formula; symmetry; method; result
Al5Zn12Y2; R-3m, no. 166; DFT-r2SCAN; "average QTAIM atomic volume of Y 16.7 Å^3; average QTAIM atomic volume of Zn 17.1 Å^3; average QTAIM atomic volume of Al 13.3 Å^3"
NiCoP6; C2/m, no. 12; DFT-r2SCAN; "average QTAIM atomic volume of Co 10.4 Å^3; average QTAIM atomic volume of Ni 10.7 Å^3; average QTAIM atomic volume of P 15.8 Å^3"
TlAsCl4; P21/c; r2SCAN+rVV10; "average QTAIM atomic volume of Tl 29.9 Å^3; average QTAIM atomic volume of As 16.6 Å^3; average QTAIM atomic volume of Cl 30.9 Å^3"
PtCuSe4; C2/m, no. 12; r2SCAN+rVV10; "average QTAIM atomic volume of Cu 11.9 Å^3; average QTAIM atomic volume of Pt 17.6 Å^3; average QTAIM atomic volume of Se 21.6 Å^3"